Calculated properties

- HfZr4PtS12 [C2/m, No. 12]: r2SCAN+D3(BJ) (remark: doubtful) hole mass (harmonic mean over directions) 0.955 m_e
- Cd2SnSe3S [P1]: PBEsol hole mass (harmonic mean over directions) 0.234 m_e, energy of mixing from Cd2SnSe4 and Cd2SnS4 in the I-4 structure 1.677 meV/atom
- CaMg5As4 [P-3m1, No. 164]: rev-vdW-DF2 hole mass (harmonic mean over directions) 0.210 m_e
- Ga3Al2As2Sb3 [I-4m2, No. 119]: r2SCAN hole mass (harmonic mean over directions) 0.119 m_e
- MgZn3SeTe3 [Pmm2, No. 25]: HSEsol (remark: doubtful) hole mass (harmonic mean over directions) 0.405 m_e
- BiSbTe3 [Pmn2_1, No. 31]: r2SCAN+D3(BJ) hole mass (harmonic mean over directions) 0.475 m_e; vs lab value: BiSbTe3 (R-3m): hole mass 0.14 m_e (single crystal, cyclotron mass, field normal to sample surface, p-type metallic sample, Shubnikov-de Haas oscillations)
- BeAg2SiTe4 [I-4, No. 82]: r2SCAN hole mass (harmonic mean over directions) 0.270 m_e, median energy of the optical transitions 4.192 eV
- Sn4Ge4SeS3Te4 [Cm, No. 8]: rev-vdW-DF2 hole mass (harmonic mean over directions) 0.225 m_e, energy of mixing from SnGeSTe and SnGeSeTe in the Pm structure 3.072 meV/atom
- Al2GeO5 [Cmcm, No. 63]: PBEsol hole mass (harmonic mean over directions) 2.239 m_e
- ordered Cs0.2Rb0.8F [C2/m, No. 12]: r2SCAN (remark: doubtful) hole mass (harmonic mean over directions) 4.144 m_e
- InSnCrF6 [P3, No. 143]: vdW-DF (remark: doubtful) hole mass (harmonic mean over directions) 6.240 m_e
- Cs2K2Mg4SbAs3 [I4mm, No. 107]: LDA hole mass (harmonic mean over directions) 0.566 m_e
- ZrSn4S10 [C2/m, No. 12], 2D sheet, 2-layer: r2SCAN+D3(BJ) hole mass (harmonic mean over directions) 0.408 m_e
- Mg2CdHgTe3Se [P1, No. 1]: PBEsol hole mass (harmonic mean over directions) 0.245 m_e, shear modulus (Hill average) 13.16 GPa, Young's modulus (Hill average) 35.64 GPa, highest zone-centre vibration of the computed cell 276.0 cm⁻¹, energy of mixing from Mg2CdHgTe4 and Mg2CdHgSe4 in the I-4 structure 5.349 meV/atom, Poisson's ratio (Hill average) 0.354
- Mg2Zn2CdO5 [Imm2, No. 44]: PBEsol (remark: doubtful) hole mass (harmonic mean over directions) 0.673 m_e
- Li4SnO4 [Cmcm, No. 63]: mBEEF hole mass (harmonic mean over directions) 1.740 m_e
- Ga2SiS [I-42d]: GLLB-SC (remark: doubtful) hole mass (harmonic mean over directions) 0.619 m_e
- AgSCO3F3 [R-3, No. 148]: r2SCAN+D3(BJ) hole mass (harmonic mean over directions) 2.631 m_e
- Ca4H7F [P-43m, No. 215]: PBEsol+D3 hole mass (harmonic mean over directions) 0.287 m_e, shear modulus (Hill average) 34.32 GPa, Young's modulus (Hill average) 83.90 GPa, highest zone-centre vibration of the computed cell 1086 cm⁻¹, energy of mixing from CaF2 and CaH2 in the Fm-3m structure 0.233 meV/atom, Poisson's ratio (Hill average) 0.223
- ZrGeO4 [P4/nbm]: HSE06 (remark: doubtful) hole mass (harmonic mean over directions) 2.069 m_e
- Al2SnSe [I-42d, No. 122]: HSE03 (remark: doubtful) hole mass (harmonic mean over directions) 0.491 m_e
- hafnium disulphide (HfS2) [R-3m, No. 166], 2D sheet, 2-layer: r2SCAN+D3(BJ) hole mass (harmonic mean over directions) 0.270 m_e
- Ca2In2S5 [P-3m1], sheet, 1 layer: rVV10 hole mass (harmonic mean over directions) 0.493 m_e
- PbSnSTe [P2_1/m, No. 11]: TM hole mass (harmonic mean over directions) 0.128 m_e
- strontium zinc oxide (SrZnO2) [P3_121, No. 152]: r2SCAN hole mass (harmonic mean over directions) 2.453 m_e
- BaZnSeS [P2/m, No. 10]: LDA hole mass (harmonic mean over directions) 0.671 m_e
- IrPTe [Pmn21]: TPSS hole mass (harmonic mean over directions) 0.265 m_e
- TeSO4 [Ima2, No. 46]: r2SCAN hole mass (harmonic mean over directions) 3.788 m_e
- AuAlSeS [Cm, No. 8]: SG4 (remark: doubtful) hole mass (harmonic mean over directions) 0.556 m_e
- InSbNb2O8 [C2, No. 5]: vdW-DF2 hole mass (harmonic mean over directions) 1.260 m_e
- Na2Li2ZrO4 [C2/m, No. 12]: PBEsol (remark: doubtful) hole mass (harmonic mean over directions) 1.401 m_e
- LuH2Br [R-3m]: LDA hole mass (harmonic mean over directions) 0.192 m_e